Calculated properties

Compound	Space group	System	Method	Remark	Result
W(110) surface with a 1/2 ML (2×1) oxygen overlayer in threefold sites	-	C atom (in C6H18HfN3; bonded to 3 H and N; one of 6 alike) of the adsorbed product of the step Hf(NMe2)4 → Hf(NMe2)3* + NMe2*, adsorbate coverage of 0.88 per nm²	RPBE ΔSCF on r2SCAN+rVV10 geometries	its lab check passed, but had no case like this; the product may have lower forms	C 1s binding energy (referenced to the Fermi level, calibrated to one measured line) 285.33 eV
ferroelectric LiNbO3	R3c	Fe on Nb's site	r²SCAN	-	nearest-neighbour distance d$_{NN}$ of Fe (neighbour: O), charge +4 1.77 Å; Fe dopant offset from the lattice site at q = +4 0.64 Å; nearest-neighbour distance d$_{NN}$ of Fe (neighbour: O), charge +3 1.71 Å; Fe dopant offset from the lattice site at q = +3 0.40 Å; nearest-neighbour distance d$_{NN}$ of Fe (neighbour: O), charge -3 1.97 Å; Fe dopant offset from the lattice site at q = -3 0.09 Å
shorted capacitor of polar (Pca21) Hf0.5Zr0.5O2 (001) on Ti-ended TiN(111) and under Au(111)	-	8 cation planes thick, ordered alloy, rock-salt TiN and fcc Au strained to fit the film, abrupt single-domain model, polarization counted from cubic fluorite	r2SCAN+rVV10	not checked against measurements; an electrode reconstructed	difference in average electron barrier height of the two interfaces (polarization up minus down) 1.01 eV; energy asymmetry between the polar states, E(P$_{up}$) − E(P$_{down}$) -1.87 J/m^2; V$_{TE}$ at which both polarities are equally favorable in energy (first-order estimate) 1.70 V
c-Si	-	nitrogen at a substitutional site adjacent to carbon in an interstitial position, net magnetization 1 μB (q = 0), 0 μB (q = -1)	DD-r2SCAN	-	acceptor level (0/1-) above E$_v$ 0.98 eV; acceptor level (0/1-) below E$_c$ 0.17 eV
fluorinated m-HfO$_2$(-111) slab with F coverage of 18.3 nm⁻²	-	one impact of a neutral 25 eV Ar atom, incident along the normal, on a line that passes 1.88 Å from F 1.8 Å above the top and 1.18 Å from F 1.2 Å above the top, slab at 0 K, at the moment of the greatest force on the projectile	RPBE on r2SCAN geometries	not checked against measurements; one trajectory, not a mean	potential energy with respect to the substrate at rest and the projectile at infinite separation 8.27 eV
cubic TaN	Fm-3m	cleavage along the (100) plane, cleavage across an interplanar gap of 2.20 Å, exposing Ta and N atoms on each side	r2SCAN+rVV10 on r2SCAN geometries	not checked against measurements; in r2SCAN the structure is unstable, or nearly so, even before it's strained; r2SCAN probably overstates the clean faces' magnetism; the slab has begun to turn into another phase	sum of the unrelaxed surface energies of the two cleavage faces (γ$_1$ + γ$_2$) 4.45 J/m^2
rhombohedral perovskite LaAlO$_3$	-	hafnium incorporated on the aluminum sublattice adjacent to strontium incorporated on the lanthanum sublattice, lowest-energy configuration for each charge state	DD-r2SCAN	rough, as the host's stress is far from linear; not checked against measurements	shift per unit pressure of the (+2/+1) defect level measured from the valence band edge, E$_T$ − E$_V$ -8 meV/GPa; shift per unit pressure of the (+2/+1) trap depth measured from the conduction band edge, E$_C$ − E$_T$ -1 meV/GPa
reaction Ni(tmeda)Cl2* → NiCl2* + tmeda* on Al-terminated NiAl(100)	-	tmeda: tetramethylethylenediamine	optB88-vdW//rev-vdW-DF2	the same calculation in rev-vdW-DF2 missed its lab check; the barrier may be far too high, as the path may not begin at the reactant's lowest pose; it probably has a faster way to split; only an estimate, as no saddle converged	forward activation barrier from the adsorbed reactant 1.12 eV; E$_{TS}$ relative to the gas-phase reactant -4.20 eV
Ag at the Mo(110)/Ti(0001) coincidence interface	-	lowest-energy interstice, 1 solute/1.05 nm², 15:14 surface cells, 0.4° twist, 1.4% and -0.6% strain in Ti	r²SCAN	not checked against measurements; an idealized interface, with no sites tried inside the Ti; the partner has distorted; an atom of the other material was displaced	E$_{seg}$ vs. substitutional solute in bulk Mo (E$_{seg}$ < 0: segregation favored) -1.89 eV
one sulfur atom adsorbed on the bare (0001) face of β-phase Si$_3$N$_4$	-	-	r2SCAN+rVV10	the adatom is metastable, as it's lower once it enters or rearranges the surface; the surface is metastable, as it has a lower form	distance to the closest N atom at the energetically most favorable site 1.76 Å; Δz from the clean surface's topmost atom, at the most stable binding site 1.03 Å; q$_{Bader}$ at the most stable adsorption site -0.24 e; magnitude of the adatom's Hirshfeld magnetic moment (spin only) at the lowest-energy site 0.00 Bohr magnetons
decomposition of RhCl(CO)$_2$* to RhCl(CO)* + CO* on CH$_3$-covered Al/Rh-terminated RhAl(110) at 5.9 CH$_3$/nm²	-	in-plane cell area 1.01 nm²	harmonic transition-state theory on r2SCAN+rVV10//rev-vdW-DF2	the same calculation in rev-vdW-DF2 missed its lab check on clean surfaces' barriers; any barrier to entering the layer is left out; may be too fast, as any rise to the separated fragments isn't counted	common logarithm of the reaction probability per surface collision from the gas phase at 300 °C, layer blocking not included 0.0
Ge(100)-(2×1):H,SH (one of each per dimer, SH at the same end of every dimer in a row)	-	band of the bend of GeH bonded to three Ge (2 modes per cell) at the reacting site after the step S-H* + MoO2Cl2 → S-MoO2Cl* + HCl, in-plane cell area of 1.3 nm²	r2SCAN+rVV10	not checked against measurements; the product may have lower forms	out-of-plane IR intensity per cell 0.2 km/mol
cubic AuAl$_2$	Fm-3m	freestanding [100]-oriented nanowire, 0.96 nm in diameter,, wire stoichiometry Al$_{16}$Au$_8$, 24 atoms in the 1D unit cell	r²SCAN	this method missed its lab check on elements' work functions	electron work function 4.49 eV
protolytic cleavage of a ligand from Ga(CH3)3 by (CH3)2NNH2 yielding Ga(CH3N(CH3)NH)(CH3)2 and CH4 in the gas phase	-	-	ωB97X-D3(BJ)	-	ΔS$_{rxn}$ at 298 K and 1 bar -36.7 J/(mol K); change in zero-point energy on reaction -2.4 kJ/mol
wurtzite AlN	P6$_3$mc	gallium incorporated on the aluminum sublattice adjacent to hafnium incorporated on the aluminum sublattice, charge 0, spin 1/2, about C1 symmetry, nucleus: Al with 4 N at 1.87 to 1.90 Å, 5.34 Å from the atom with the most spin	DD-PBE0 on HSE06 geometries	the isotropic part lacks core polarization	isotropic ²⁷Al HFCC 24.5 MHz; ²⁷Al anisotropic hyperfine constant b (A∥ = a + 2b) 1.20 MHz
reaction Ni(CH2CHCH2)(Cp)* → Ni(CH2CHCH2)* + (Cp)* on Si-terminated NiSi2(111) precovered with 7.8 Cl per nm²	-	in-plane cell area 1.15 nm²	RPBE//rev-vdW-DF2	the surface itself rearranges; the layer rearranges into a higher form than its reference, and a lower one may exist; DFT didn't follow the whole path; it binds differently on the clean surface; the clean surface's value is doubtful	transition-state destabilization relative to the clean surface, both energies referenced to the gas (positive = less stable) 4.29 eV
amorphous Ga-Zn oxide (Ga:Zn = 1:2)	-	O atom (bonded to 1 Ga and 2 Zn; 2.81 Å from the defect) at interstitial H (charge +1; as a hydroxyl; nearest metals Ga at 2.3 Å, Zn at 2.4 Å, Ga at 2.4 Å, Ga at 2.6 Å and Zn at 2.7 Å)	HSE06 on r2SCAN geometries	such values missed their lab check; a learned potential made the glass	¹⁷O C_Q 4.89 MHz
amorphous Al2O3 on amorphous SiO2	-	O atom (bonded to 2 Si at 1.60 to 1.64 Å with an angle of 123°; 2.7 Å from the defect's centre; 2.3 Å into the amorphous SiO2 from the interface) at interstitial H (charge -1; 4.5 Å into the amorphous SiO2 from the interface) in a stack	r2SCAN ΔSCF on HSE06 geometries	atoms' shifts narrowly missed their lab check; one small model of the interface; includes this model's interface dipole	O 1s binding energy shift relative to the average inside the defect-free amorphous Al$_2$O$_3$ -0.87 eV
hcp-Ru STGB (11-23)[1-100] with Ni solute	-	one impurity atom per 0.83 nm²	PBEsol	the same calculation in r2SCAN missed its lab check	segregation energy at the preferred site with respect to the substitutional position in bulk Ru (negative = exothermic) -0.41 eV
amorphous Ga-Zn oxide (Ga:Zn = 2:1)	-	Ga atom (bonded to 4 O; 3.24 Å from the defect) at interstitial H (charge +1; as a hydroxyl; nearest metals Zn at 2.3 Å, Ga at 2.4 Å, Zn at 2.5 Å, Ga at 2.7 Å and Ga at 3.2 Å)	HSE06 on r2SCAN geometries	such values missed their lab check; a learned potential made the glass; includes a lasting rearrangement of the glass	⁷¹Ga quadrupole coupling C_Q (eQV_zz/h) -16.6 MHz
c-BN	-	carbon incorporated on the boron sublattice adjacent to magnesium incorporated on the boron sublattice, -1 charge state, S = 1/2, symmetry close to C1	DD-PBE0 on HSE06 geometries	this charge is never the stable one	sum of B atomic spin populations 0.17 electrons; sum of C atomic spin populations 0.56 electrons; sum of Mg atomic spin populations 0.01 electrons; sum of N atomic spin populations 0.27 electrons
hexagonal La$_2$O$_3$	-	zirconium incorporated on the lanthanum sublattice adjacent to the oxygen self-interstitial, lowest-energy configuration for each charge state	HSE06	the supercell may bias an open shell's anisotropy; not checked against measurements	min eig(P$_{ij}$), elastic dipole tensor, q = +2, E$_F$ − E$_{VBM}$ = 0 (positive for expansion) -0.3 eV; elastic dipole tensor, middle principal component, q = +2, E$_F$ at VBM, positive if the defect expands the lattice 3.0 eV; maximum eigenvalue of the elastic dipole tensor P$_{ij}$ for q = +2 and E$_F$ = E$_{VBM}$ (positive = expansive) 8.4 eV
protolytic elimination of HCl from SiCl$_4$ + CH$_3$C(O)OH to form SiCl$_3$OC(CH$_3$)(O) in the gas phase	-	-	PW6B95-D3(BJ)//ωB97X-D3(BJ)	-	reaction enthalpy ΔH$_r$ (298 K) 0.3 kJ/mol
initially bare Cu2O(111), after adsorbing 2.4 HCl per nm²	-	reaction HCl(g) → HCl(surface, split or whole), 1.24 nm² cell	rev-vdW-DF2//r2SCAN+rVV10	not checked against measurements; a rebuilt layer, which a real surface needn't reach	avg. reaction energy, zero to current coverage -1.84 eV; mean reaction energy between 0.8 nm⁻² and this coverage -1.70 eV
Cl_O in amorphous In-Ga-Zn-O (In:Ga:Zn = 5:1:3)	-	-	DD-PBE0	a learned potential made the glass; not checked against measurements; the sites that gave a value needn't be typical	site-to-site standard deviation of the oxygen vacancy filling energy (from ½Cl$_2$, charge 0 → +1, E$_F$ at the conduction band minimum) 0.67 eV; site-to-site standard deviation of the oxygen vacancy filling energy (from ½Cl$_2$, charge +2 → +1, E$_F$ at the conduction band minimum) 1.03 eV
anatase TiO2 with 1 Er for Ti and 1 Ta for Ti in 16 formula units	-	lowest arrangement found, stress-free, space group P1, the ideal anatase cell's axes a ≤ b, single domain at 0 K and fixed strain	r2SCAN+rVV10 with PBEsol's Born charges and ε∞	this method missed its lab check; the cell is polar, so this may be a frozen ferroelectric's response	lowest principal static k-value 26.5; middle eigenvalue of ε$_{static}$ 55.4; static dielectric constant ε$_s$ (largest principal component) 63.1
one H2O molecule on free-standing graphene with a four-atom hole (one C and its three neighbours)	-	in the physisorbed state	HSE06-D3(BJ) on r2SCAN+rVV10 geometries	-	total spin moment M$_s$ 1 Bohr magnetons
vacant O site with SH introduced, near the interface of amorphous HfO$_2$ on amorphous In$_2$O$_3$	-	0.6 Å from interface 1 on the amorphous In$_2$O$_3$ side	HISS	one site in one model; a lower state of another sort isn't counted; a lower structure may be missing; the passivant doesn't stay bonded at the defect; includes a wider rearrangement of the stack; its depth differs with its charge; not checked against measurements	SH binding energy E$_b$ (free-radical reference, E$_F$ at the a-In$_2$O$_3$ VBM, positive = bound) 9.79 eV; E$_{bind}$ relative to a free SH radical (E$_F$ = E$_V$ + E$_g$/2 in amorphous In$_2$O$_3$, positive if exothermic) 3.87 eV
NH$_2$ on Mo(321) with 7.2 preadsorbed Cl atoms per nm²	-	in-plane cell area 1.11 nm²	rev-vdW-DF2	-	shortest N–Mo bond length between adsorbate and surface 2.12 Å; nitrogen–hydrogen bond length in the adsorbate 1.03 Å
2H-phase MoS$_2$ (P63/mmc) with 1.56% N-for-S substitution (dopant concentration 5.8×10²⁰ cm⁻³)	-	bulk layered material, ordered neutral dopants, lattice constants fixed at pristine r2SCAN+rVV10 values, SOC neglected	LAK on r2SCAN+rVV10 geometries	not checked against measurements	unfolded-band spectral weight at k$_F$ 51 %; relative N weight in the band's Fermi-surface states 9.7 %; pre-doping band weight on the replaced atom at E$_F$ 0.5 %
tetragonal SrTiO3	I4/mcm	Cr on Ti's site, charge 0, spin 1, about C1 symmetry, nucleus: O with 1 Ti at 1.92 Å, 1 Cr at 1.96 Å and 2 Sr at 2.68 to 2.69 Å, 1.96 Å from the atom with the most spin	DD-PBE0 on HSE06 geometries	some of the distortion may be the host's own	isotropic ¹⁷O HFCC 1.51 MHz; anisotropic ¹⁷O hyperfine coupling constant b (A∥ = a + 2b) 1.93 MHz; ¹⁷O NQCC -2.90 MHz; integrated spin magnetization in the atom's Voronoi volume 0.032 electrons
monoclinic ZrO2	P21/c	Mg on Zr's site next to Nb on Zr's site, charge -2, spin 1/2, about C1 symmetry, nucleus: Nb with 7 O at 1.99 to 2.28 Å, part of the defect and with the most spin	PBEsol on HSE06 geometries	-	integrated spin magnetization in the atom's Voronoi volume 0.636 electrons